w-AlN, Al-site Si adjacent to interstitial N (Si_Al–N_i), charge +1, spin 1/2, about Cs symmetry, nucleus: Al with 4 N at 1.87 to 1.89 Å, 4.21 Å from the atom with the most spin, mean of 2 alike by HSE (remark: the isotropic part lacks core polarization) -> principal ²⁷Al hyperfine value (smallest in size) 3.12 MHz, principal ²⁷Al hyperfine value (middle in size) 3.27 MHz, principal ²⁷Al hyperfine value (largest in size) 4.71 MHz